First-principles data

| Crystal | Case | Method | Remark | Result |
|---|---|---|---|---|
| non-crystalline SiO2 with 4.1 surface OH groups per square nanometer | reaction O-H* + SiH2(NEt2)2 → O-SiH2(NEt2)* + HNEt2 (SiH2(NEt2)2 = bis(diethylamino)silane), 1.45 nm² surface unit cell, gas-phase pressure of 10 Pa | transition-state theory on ωB97M-V//r²SCAN+rVV10 | r2SCAN+rVV10 missed its lab check on sticking probabilities; one patch of a glass that a learned potential made; the reference surface relaxed to a lower form; the slab has a lower form | log10 of the net rate per site in s⁻¹, ignoring competing reactions (150 °C) 4.2; log10 of the net rate per site in s⁻¹, ignoring competing reactions (250 °C) 3.0; log10 of the net rate per site in s⁻¹, ignoring competing reactions (350 °C) 1.9; log10 of the net rate per site in s⁻¹, ignoring competing reactions (450 °C) 1.1 |
| amorphous Al2O3 with 7.2 OH per nm² | reaction MoCl5 → MoCl4* + Cl* at a full inhibitor layer of butylphosphonic acid (bound by BuPO3H2 + OH* → PC4H10O3* + H2O; 5.4 per nm²), less one molecule per cell,, 1.11 nm² cell, gas at 10 Pa | transition-state theory on rev-vdW-DF2//r²SCAN+rVV10 | not checked against measurements; a surface atom is drawn up, over an unknown barrier; an unconfirmed saddle; one patch of a glass that a learned potential made; the product can fall back, so it assumes a further step that takes 1 s; the reference layer relaxed to a lower form; the slab has a lower form; with estimated vibrations | log10 of the net rate per site in s⁻¹, ignoring competing reactions (250 °C) -12.0; log10 of the net rate per site in s⁻¹, ignoring competing reactions (400 °C) -9.9; log10 of the net rate per site in s⁻¹, ignoring competing reactions (550 °C) -9.9 |
| bare W(110) surface | reaction Hf(MeCp)2Me(OMe) → Hf(MeCp)2(OMe)* + Me* (Hf(MeCp)2Me(OMe) = methoxo(methyl)bis(methylcyclopentadienyl)hafnium) at a full inhibitor layer of acetylacetone (enol) (bound by Hacac → C5H7O2* + ½ H2; 2.7 per nm²), less one molecule per cell,, 1.48 nm² surface unit cell, gas-phase pressure of 10 Pa | transition-state theory on optB88-vdW//r²SCAN+rVV10 | not checked against measurements; no saddle was found; the product can fall back, so it assumes a further step that takes 1 s; the products lie above the transition state; with estimated vibrations | log10 of the net rate per site in s⁻¹, ignoring competing reactions (150 °C) -13.6; log10 of the net rate per site in s⁻¹, ignoring competing reactions (250 °C) -13.8; log10 of the net rate per site in s⁻¹, ignoring competing reactions (350 °C) -14.4 |
| bare Ru(0001) surface | reaction Ru(EtCp)2 → C14H17Ru* + H* (by C-H scission; Ru(EtCp)2 = bis(ethylcyclopentadienyl)ruthenium) at a full inhibitor layer of benzaldehyde (bound by benzaldehyde → C7H5O* + ½ H2; 2.5 per nm²), 1.57 nm² surface unit cell, gas-phase pressure of 10 Pa | transition-state theory on r²SCAN+rVV10 | not checked against measurements; assumes that the H is carried off; the inhibitors move aside, over an unknown barrier; with estimated vibrations | log10 of the net rate per site in s⁻¹, ignoring competing reactions (150 °C) -12.4; log10 of the net rate per site in s⁻¹, ignoring competing reactions (250 °C) -10.3; log10 of the net rate per site in s⁻¹, ignoring competing reactions (350 °C) -8.9 |
| amorphous Si3N4 with 4.3 NH2 and 4.3 NH per nm² | reaction [C5H7O2]* + RuCp2 → C5H5* + [C5H7O2]Ru(C5H5) (RuCp2 = bis(cyclopentadienyl)ruthenium) at a full inhibitor layer of acetylacetone (enol) (bound by Hacac + NH2* → C5H7O2* + NH3; 3.4 per nm²), less one molecule per cell,, 1.16 nm² cell, gas at 10 Pa | transition-state theory on rev-vdW-DF2//r²SCAN+rVV10 | not checked against measurements; from a constrained structure, not a true saddle; its edge-sharing tetrahedra may be unusually reactive; one patch of a glass that a learned potential made; the final products' energy is unknown; the slab has a lower form; with estimated vibrations | log10 of the net rate per site in s⁻¹, ignoring competing reactions (150 °C) -59.8; log10 of the net rate per site in s⁻¹, ignoring competing reactions (250 °C) -48.5; log10 of the net rate per site in s⁻¹, ignoring competing reactions (350 °C) -40.8 |